[PET-OMat-S (machine-learned potential)] SiSSe (space group Cc): ω_max(Γ) of the simulation cell = 502.9 cm^-1
[LDA] Zr3SeS2 (space group R32): ω_max(Γ) of the simulation cell = 326.7 cm^-1, energy of mixing ΔE_mix (reference states: ZrS and ZrSe, both in space group P-6m2) = 20.63 meV/atom
[r²SCAN] BaMnSn (space group P4/nmm): ω_max(Γ) of the simulation cell = 176.0 cm^-1, highest spin magnetic moment among all atomic sites = 4.414 μB
[HSE06] K3NaCu2As2 (space group Pm): ω_max(Γ) of the simulation cell = 274.6 cm^-1, energy of mixing ΔE_mix (reference states: Na2CuAs and K2CuAs, both in space group Cmcm) = 17.33 meV/atom